First-principles data

cesium sodium chromium fluoride Cs$_2$NaCrF$_6$ in #225, (110) slab, 12.2 Å slab by r2SCAN meta-GGA => largest on-site spin moment 2.558 μ_B
samarium lutetium sulfide SmLu$_3$S$_8$ in #1 by HSE06 hybrid DFT => largest on-site spin moment 4.940 μ_B
Co-Ag-Cu compound Co$_2$AgCu in #139, (100) slab, 7.1 Å slab by HSE06 hybrid DFT (remark: doubtful: the cells may be in different spin or electronic states, so their differences needn't come from the stated change) => largest on-site spin moment 2.304 μ_B
lanthanum titanium oxide La$_4$Ti$_3$O$_{12}$ in #148, $\mathrm{Mo_{Ti}}$ center (site 2 of 2), site fraction 1/6 by HSE06 hybrid DFT (remark: doubtful: differences from other cells or methods may come from unequal k-meshes, smearings or other settings) => largest on-site spin moment 1.554 μ_B